Sn<sub>2</sub>IrSr<sub>2</sub> (#12)
functional: DFT (r2SCAN)
distance between the nearest iridium and tin atoms: 2.66 Å
distance between the nearest strontium and iridium atoms: 3.29 Å
distance between the nearest strontium and tin atoms: 3.37 Å

CsRbHfF6 (P-31c)
functional: DFT (r2SCAN)
distance between the nearest hafnium and fluorine atoms: 2.01 Å
distance between the nearest rubidium and fluorine atoms: 2.81 Å
distance between the nearest cesium and fluorine atoms: 3.01 Å

Nb<sub>2</sub>AcK<sub>2</sub>O<sub>7</sub> (#139)
functional: DFT (r2SCAN)
distance between the nearest niobium and oxygen atoms: 1.84 Å
distance between the nearest potassium and oxygen atoms: 2.72 Å
distance between the nearest actinium and oxygen atoms: 2.75 Å

InRu<sub>5</sub>Hf<sub>4</sub> (#123)
functional: DFT (r2SCAN)
distance between the nearest hafnium and ruthenium atoms: 2.73 Å
distance between the nearest ruthenium and indium atoms: 2.82 Å